isolated In⁰–I⁰ atom pair, most stable electronic state found, plus sign indicates excess positive charge on the I side | scalar-relativistic r²SCAN | dipole moment at R = 2.4 Å: -0.86 D
gaseous MoO(NHSi(OSiH3)3)(OH)Br2 | ωB97X-D3(BJ) | total dipole moment: 3.35 D
gaseous SnCl3(OMe) | PBE0-D3(BJ) | permanent dipole moment: 1.49 D | HOMO energy, E_HOMO: -8.74 eV | calculated HOMO–LUMO gap: 5.98 eV | ZPE: 118.9 kJ mol⁻¹ | S° at T = 298 K: 418 J/(mol K) | harmonic frequency of the mode with the highest IR intensity: 1086 cm-1
gaseous ScCl3(NCMe), name: (acetonitrile)trichloroscandium | ωB97M-V without VV10//ωB97X-D3(BJ) | permanent dipole moment: 9.93 D